At the r2SCAN+rVV10 level, a neutral Co vacancy in Ti4CoZn3 (space group P4/mmm) (32-atom cell, from the pure elements) (remark: doubtful: a missing or small moment may come from starting with too little spin, or none) shows a formation energy of 1.43 eV.

According to r2SCAN+D3(BJ), a neutral Zr vacancy in SrBi2ZrO6 (space group R3) (40-atom cell, from the pure elements) has a formation energy of 12.29 eV.

At the r2SCAN+rVV10 level, Vac_Ni (q = 0) in Fe2Pd9Ni (space group P4/mmm) (48-atom supercell, referenced to the pure elements) (remark: doubtful: it includes the strain energy of another functional's geometry) shows a formation energy of 1.09 eV.

At the AM05 level, a neutral Sr interstitial in Cs2Sr2AsSb (space group P4mm) (24-atom cell, from the pure elements) (remark: doubtful: it includes the strain energy of another functional's geometry) shows a formation energy of 1.59 eV.